At the r2SCAN meta-GGA level, Co3SnGe2 in Pnma, no. 62 shows a density of 8.53 g/cm³, an energy above competing phases of 77 meV/atom, a cohesive energy of 4.19 eV/atom and a states at Fermi level of 0.04 per eV per atom.
At the r2SCAN meta-GGA level, Ta2Fe4InGa in P4/mmm shows a density of 11.26 g/cm³, an energy above competing phases of 116 meV/atom, a cohesive energy of 5.02 eV/atom and a states at Fermi level of 0.40 per eV per atom.
According to r2SCAN+rVV10, CdZnAs4 in P21/c has a density of 5.30 g/cm³, an energy above competing phases of 34 meV/atom and a cohesive energy of 2.67 eV/atom.
At the r2SCAN meta-GGA level, ZrBeGe in P6_3/mmc, no. 194 shows a density of 6.33 g/cm³, an energy above competing phases of -98 meV/atom, a cohesive energy of 5.17 eV/atom and a states at Fermi level of 0.11 per eV per atom.
According to r2SCAN meta-GGA, TaCuSi in I4/mmm has a density of 10.95 g/cm³, an energy above competing phases of 12 meV/atom, a cohesive energy of 5.94 eV/atom and a states at Fermi level of 0.17 per eV per atom.
At the r2SCAN meta-GGA level, MnGeO4 in Cmmm, no. 65 shows a density of 5.70 g/cm³, an energy above competing phases of 4 meV/atom and a cohesive energy of 4.96 eV/atom.
At the DFT (PBEsol) level, YNiAs in P63/mmc shows a density of 6.98 g/cm³, an energy above competing phases of -31 meV/atom and a states at Fermi level of 0.37 per eV per atom.
According to r2SCAN meta-GGA, MgZr6Al3C8 in Pm, no. 6 has a density of 5.51 g/cm³, an energy above competing phases of 86 meV/atom, a cohesive energy of 6.64 eV/atom and a states at Fermi level of 0.13 per eV per atom.
According to r2SCAN meta-GGA, Sc5ZrN4 in C2/m, no. 12 has a density of 4.37 g/cm³, an energy above competing phases of 58 meV/atom, a cohesive energy of 6.20 eV/atom and a states at Fermi level of 0.31 per eV per atom.
At the r2SCAN+rVV10 level, SmInN2 in R-3m, no. 166 shows a density of 8.55 g/cm³ and an energy above competing phases of 81 meV/atom.
According to r2SCAN meta-GGA, LiLaMg2 in P4_2/mmc, no. 131 has a density of 3.12 g/cm³, an energy above competing phases of 28 meV/atom, a cohesive energy of 2.32 eV/atom and a states at Fermi level of 0.46 per eV per atom.
According to r2SCAN meta-GGA, Sc5TiN6 in C2/m has a density of 4.50 g/cm³, an energy above competing phases of -3 meV/atom, a cohesive energy of 6.60 eV/atom and a states at Fermi level of 0.14 per eV per atom.
At the r2SCAN meta-GGA level, MnNiAl2 in P4/mmm, no. 123 shows a density of 5.44 g/cm³, an energy above competing phases of 7 meV/atom, a cohesive energy of 4.26 eV/atom and a states at Fermi level of 0.42 per eV per atom.
At the r2SCAN+rVV10 level, Ge2Te in Cmcm, no. 63 shows a density of 5.43 g/cm³, an energy above competing phases of 51 meV/atom, a cohesive energy of 3.54 eV/atom and a states at Fermi level of 0.11 per eV per atom.
At the r2SCAN meta-GGA level, TaWB2 in Amm2 shows a density of 14.91 g/cm³, an energy above competing phases of -7 meV/atom, a cohesive energy of 7.72 eV/atom and a states at Fermi level of 0.33 per eV per atom.
At the r2SCAN meta-GGA level, Cu5Al9TiS20 in R-3m, no. 166 shows a density of 3.40 g/cm³, an energy above competing phases of 40 meV/atom, a cohesive energy of 4.31 eV/atom and a states at Fermi level of 0.51 per eV per atom.
At the r2SCAN meta-GGA level, MgBe3B2N2 in R3m shows a density of 2.68 g/cm³, an energy above competing phases of 46 meV/atom, a cohesive energy of 5.17 eV/atom and a states at Fermi level of 0.04 per eV per atom.
At the r2SCAN meta-GGA level, Sc3ZnB5 in P-3m1, no. 164 shows a density of 4.10 g/cm³, a cohesive energy of 5.71 eV/atom and a states at Fermi level of 0.345 per eV per atom.
At the r2SCAN meta-GGA level, Zr8ON6 in Fm-3m, no. 225 shows a density of 7.15 g/cm³, an energy above competing phases of 73 meV/atom, a cohesive energy of 7.03 eV/atom and a states at Fermi level of 0.36 per eV per atom.
According to r2SCAN+rVV10, Tl2HgSnTe4 in I-42m, no. 121 has a density of 7.90 g/cm³, an energy above competing phases of -17 meV/atom and a cohesive energy of 2.66 eV/atom.
According to r2SCAN meta-GGA, La4Pd3 in I-43d, no. 220 has a density of 7.47 g/cm³, an energy above competing phases of 24 meV/atom, a cohesive energy of 4.71 eV/atom and a states at Fermi level of 1.08 per eV per atom.
At the r2SCAN meta-GGA level, Nb2Mo2SiC3 in P6_3/mmc, no. 194 shows a density of 7.60 g/cm³, a cohesive energy of 6.83 eV/atom and a states at Fermi level of 0.394 per eV per atom.
At the r2SCAN+rVV10 level, Mg3H4O in Cmcm, no. 63 shows a density of 1.76 g/cm³, an energy above competing phases of 57 meV/atom and a cohesive energy of 3.11 eV/atom.
At the r2SCAN+rVV10 level, Sc2Sb in P4/nmm, no. 129 shows a density of 5.09 g/cm³, an energy above competing phases of -31 meV/atom, a cohesive energy of 4.66 eV/atom and a states at Fermi level of 0.62 per eV per atom.